Simulation summary

[r²SCAN] GeSi8C3 (space group Pmm2), neutral Si antisite on the C site (next to 1 C), supercell of 24 atoms: density of states within about 0.4 eV of the Fermi level = 0.073 states/eV per atom
[HSE06] Mg2TiAu3 (space group P4/mmm): density of states within about 0.2 eV of the Fermi level = 0.356 states/eV per atom, spin polarisation near the Fermi level = 2.14 %, largest spin moment on one atom = 0.951 μB
[r2SCAN+rVV10] CaCoOS (space group Cmc2_1), neutral Co interstitial, supercell of 32 atoms: net spin moment of the cell = 3 μB, largest spin moment on one atom = 2.267 μB
[PET-OMat-S (machine-learned potential)] (11-20) CoAg3Cu2 surface (space group P3m1), film thickness 4.1 Å: surface energy = 1.12 J/m2
[GGA-PBEsol] La5IrGa2 (space group Pbam), neutral La vacancy (next to 2 Ir), 32-atom cell: density of states within about 0.4 eV of the Fermi level = 1.046 states/eV per atom
[r²SCAN] W3Co2Rh (space group P-1): volume = 13.5 Å³/atom
[r2SCAN+D3(BJ)] AgSb3 (space group R-3m), (10-10) surface, 12.1 Å film: density of states within about 0.2 eV of the Fermi level = 0.316 states/eV per atom
[r2SCAN+D3(BJ)] La2Cu3GaGe4 (space group P-4m2), neutral Ga antisite on the Ge site (site 3 of 3), supercell of 30 atoms: density of states within about 0.4 eV of the Fermi level = 0.263 states/eV per atom
[rev-vdW-DF2] HfNbTi2C4 (space group Cm), (010) surface, 4.7 Å film: calculated band gap = 0.00 eV
[r2SCAN+D3(BJ)-ATM] MgZn2SSe2 (space group Imm2), (010) surface, 10.0 Å film: electron affinity = 3.49 eV
[r2SCAN+D3(BJ)] ZrTiSeTe3 (space group Pm), Ti-site Al, 1 of 4 replaced: density of states within about 0.4 eV of the Fermi level = 0.278 states/eV per atom
[N12-SX] (001) IrPTe surface (space group P2_1/c), film thickness 9.1 Å: electron affinity = 4.27 eV
[HSE06] (010) Ta2W2C3Si surface (space group C2/m), film thickness 4.6 Å: density of states within about 0.2 eV of the Fermi level = 0.285 states/eV per atom
[r²SCAN] Sc2AuAl3 (space group P63/mmc), (10-10) surface, 4.6 Å film: work function = 3.65 eV
[AM05] Hf2NbGe (space group P4/mmm), neutral Hf antisite on the Ge site, 32 atoms per supercell, pure elements as reference (remark: doubtful: it includes the strain energy of another functional's geometry): defect formation energy = 2.04 eV
[HSEsol] (010) Hg2InSe surface (space group C2/m), film thickness 10.2 Å: calculated band gap = 0.24 eV
[r²SCAN] YScRuAg (space group P4mm), (110) surface, 9.3 Å film (remark: doubtful): density of states within about 0.2 eV of the Fermi level = 0.688 states/eV per atom
[GGA-PBEsol] ilmenite-type ZnSiO3, Zn-site Pt, 25% Pt substitution: net spin moment of the cell = 2 μB, largest spin moment on one atom = 1.191 μB
[HSE06] La2AsSe (space group P4/mmm), Se-site P, 1 of 8 replaced (remark: doubtful: it includes the strain energy of another functional's geometry): substitution energy = 0.68 eV
[HSE06] (100) KPdH surface (space group Cmcm), film thickness 5.4 Å: distance between the film's outermost nuclei = 2.787 Å, shortest distance between two atoms = 1.726 Å
[mBEEF] (110) AgCu2 surface (space group I4/mmm), film thickness 5.7 Å: density of states within about 0.2 eV of the Fermi level = 0.344 states/eV per atom
[r²SCAN] (010) Ag2ZnIn2S5 surface (space group Cm), film thickness 7.9 Å: mean distance to the nearest neighbour = 2.385 Å, distance between the film's outermost nuclei = 6.760 Å, shortest distance between two atoms = 2.255 Å
[LDA] (11-20) Au2SnSb surface (space group R-3m), film thickness 4.1 Å: density of states within about 0.2 eV of the Fermi level = 0.430 states/eV per atom
[HSEsol] Rh2PtIn (space group P4/mmm), Zn substituting for In, 1 in 8: density of states within about 0.4 eV of the Fermi level = 0.520 states/eV per atom
[HSE06] (0001) La2Se3 surface (space group R-3c), film thickness 13.0 Å: ionization energy = 7.29 eV
[GGA-PBEsol] Al7P2As5 (space group Cm): calculated widest gap near the Fermi level = 1.317 eV, calculated gap between filled and empty levels = 1.317 eV
[r2SCAN+D3(BJ)] Au2CuSn3 (space group P6322), (11-20) surface, 3.7 Å film: surface energy = 0.75 J/m2
[HSEsol] TiAg, (101) film, about 14 Å thick, with Cd for the outermost Ag: calculated band gap = 0.00 eV
[HSE06] Sc2AlN3 (space group C2/m): mean distance from Sc to its 6 nearest neighbours = 2.207 Å
[r2SCAN+SOC] (101) Ti5Rh4Pt surface (space group P4/mmm), film thickness 11.4 Å (remark: doubtful: it includes the strain energy of another functional's geometry): surface energy = 2.22 J/m2
[r²SCAN] KHfBr3 (space group P63/mmc): volume = 30.2 Å³/atom
[HSE03] (11-20) SrNiSi2 surface (space group R3m), film thickness 7.8 Å: calculated band gap = 0.00 eV